| crystal | symmetry | case | method | remark | result |
|---|---|---|---|---|---|
| linzhiite (FeSi2) | - | ruthenium atom occupying a silicon lattice site (Ru_Si), substitution level 1/16 | rMS-RPBEl | - | density of states within about 0.4 eV of the Fermi level 0.358 states/eV per atom |
| Sc3CoAl5 | Amm2 | neutral Al vacancy (6-fold site), 36-atom cell | HSE06 | - | density of states within about 0.4 eV of the Fermi level 0.451 states/eV per atom |
| ordered Ga0.5Al0.5As0.5Sb0.5 | R3m, No. 160 | (11-20) surface, slab thickness = 10.4 Å | HSE06 | doubtful: it includes the strain energy of another functional's geometry | surface energy 0.58 J/m2 |
| ordered Zr0.5Ti0.5SeTe | - | two-dimensional crystal | HSE06 | doubtful | work function 5.15 eV |
| CaRhGa3 | I4mm | - | PET-OMat-S (machine-learned potential) | - | elastic constant C44 19.56 GPa; Poisson's ratio (Hill average) 0.375; longitudinal speed of sound in a polycrystal 3.918 km/s; transverse speed of sound in a polycrystal 1.750 km/s; elastic Debye temperature 217.3 K |
| ordered Ga0.6Al0.4As0.4P0.6 | F222, No. 22 | - | PBEsol | - | electron effective mass 0.31 m_e |
| BrK5O2Pd | P4/mmm, No. 123 | neutral bromine on the palladium site (Br_Pd), 36-atom supercell, referenced to the pure elements | PBEsol | - | formation energy -0.48 eV |
| AgIrSc2 | Fm-3m, No. 225 | neutral scandium vacancy (V_Sc), 32-atom supercell | HISS | - | density of states within about 0.4 eV of the Fermi level 0.448 states/eV per atom |
| La2CSe | R-3m | - | HSE06 | - | calculated band gap 0.34 eV |
| I6K2Mn | Fm-3m, No. 225 | - | N12 | - | magnetic moment 0.34 μB/atom |
| CGe3Si2 | P3m1, No. 156 | (11-20) surface, slab thickness = 7.4 Å | PBEsol | - | surface energy 0.95 J/m2 |
| Pb5S5TeZn | P1, No. 1 | neutral sulfur vacancy (V_S) (site 1 of 5), 24-atom supercell, referenced to the pure elements | PET-MAD-S 1.6 (machine-learned potential) | - | formation energy 2.53 eV |